Calculated properties

Within r²SCAN, Ge on As's site at the As core of the 90° Shockley partial in BAs [F4̄3m] (Burgers vector 1/6⟨112⟩, line along ⟨110⟩, glide plane (111), core structure: glide set, with the double-period reconstruction, one defect per 13.5 Å of line) is found to have a distance from Ge to its nearest atom (at the core, charge -1) of 2.03 Å, a Löwdin charge of Ge (at the core, charge -1) of 0.40 e, a distance of its best site from the core's centre (charge -1) of 0.9 Å and an excess Voronoi volume of its best site in the clean core (charge -1) of 10.3 %.